Calculated properties

HISS gives a neutral Al vacancy (site 1 of 5) in InAl5P4Sb2 (P3m1) (48-atom cell) a N(E) within ~0.4 eV of EF of 0.161 states/eV per atom.
PBEsol gives the Sc2MoGa5(100) surface (I4mm) (6.1 Å film) a N(E) within ~0.2 eV of EF of 0.654 states/eV per atom.